DFT results

Within DFT-PBE, monoclinic Ba2 O6 Ru1 Zr1 in C2/m is found to have a calculated bandgap energy of 0.0 eV.